Computed values

According to r²SCAN, Ca2 Cd3 Cu2 (C2/m, #12) has a density of states within about 0.2 eV of the Fermi level of 0.431 states/eV per atom. According to r²SCAN+rVV10, CoNiW2P4 (P-3m1) has a density of states within about 0.2 eV of the Fermi level of 0.309 states/eV per atom. At the PET-OMat-S (machine-learned potential) level, Mo4CrW5Co2 (C2/m) shows an energy of formation of 0.25 eV per atom. At the r²SCAN level, Mo1 Ni1 Ru5 Ti1 (Pmm2, #25) shows a density of states within about 0.2 eV of the Fermi level of 0.845 states/eV per atom. According to HSE06+D3, C14H8Fe2N6O4S4 (P-1, #2) (at a pressure of 6 GPa) has a longest distance from Fe to its first shell of neighbours of 1.750 Å and a change in volume of -22.40 %. At the PBEsol level, Co3 Nb2 Ru1 Si4 (P-4m2, #115) (at a pressure of 15 GPa) shows a reflectance at 589 nm of 54.63 %, a refractive index at 589 nm of 4.371, an extinction coefficient at 589 nm of 3.112, a refractive index at 193 nm of 1.638 and an extinction coefficient at 193 nm of 2.035. According to PET-OMat-S (machine-learned potential), Hf6VCrMn8 (I4/mmm) has a volume of 14.9 Å³ per atom. At the LDA level, Cu1 Mn2 Ni5 (I4/mmm, #139) shows a density of states within about 0.2 eV of the Fermi level of 1.094 states/eV per atom, a spin polarisation near the Fermi level of 31.30 % and a largest spin moment on one atom of 3.049 μB. At the HSE06 level, Cd1 Pb2 Te3 (I4/mmm, #139) shows a lowest optical phonon at the zone centre (negative if imaginary) of -49.83 cm⁻¹. At the PBEsol level, Co1 Ge1 Ni1 (I4mm, #107) shows a mean Fermi velocity of 2.574 10⁵ m/s, a spin polarisation near the Fermi level of -14.21 %, a magnetocrystalline anisotropy (positive for an easy axis) of -0.018 meV/atom, a magnetocrystalline anisotropy per volume (positive for an easy axis) of -0.257 MJ/m³ and an orbital moment of the most magnetic element of 0.008 μB. At the PBEsol level, In2 O1 Ti6 (Fm-3m, #225) shows a bulk modulus of 139 GPa. According to revPBE0, SrTiPb2O6 (F-43m) has a calculated smallest direct gap of 4.203 eV. According to MACE-MPA-0 (machine-learned potential), Ge2ZnS2Te (P-3m1) has a volume of 21.3 Å³ per atom. According to PBEsol, Am1 F2 O2 Rb1 (R-3m, #166) ((11-20) plane strained biaxially by +0.75%) has a lattice constant c of 19.93 Å, a density of 6.418 g/cm³, a mean distance to the nearest neighbour of 2.208 Å, a shortest distance from Rb to its first shell of neighbours of 2.861 Å, a longest distance from Rb to its first shell of neighbours of 3.080 Å and a strain normal to the (11-20) plane of -0.619 %. In experiments on O2 Si1 (amorphous), the electron mass is 0.5 m_e (film, tunnelling effective mass, thermally grown thin oxide, Fowler-Nordheim tunnelling). According to HSE06, O2 Si1 (P2_1, #4) ([100]–[010] shear strain: +3%) has a mean electron mass of 0.56 electron masses. According to PBEsol+DMFT, As1 Ni5 Ti1 (P4/mmm, #123) has a largest lasting moment of a d shell in the paramagnet of 0.042 μB, a largest instantaneous moment of a d shell of 1.601 μB and a mass enhancement of the quasiparticles of 1.303.